1. BiAlCdS (R3m, no. 160): MACE-MPA-0+D3(BJ) (machine-learned potential) compression modulus 56 GPa
2. W2Ta (Cmmm, no. 65): HISS+SOC electronic density of states near the Fermi level (within about 0.2 eV) 0.384 states/eV per atom
3. In2AuPd (P4/mmm, no. 123): r2SCAN frequency of the lowest Γ-point optical mode (negative values denote imaginary frequencies) 51.89 1/cm
4. Cd6Se4TeS (Cm, no. 8): HSE06 calculated VBM–CBM gap 1.2 eV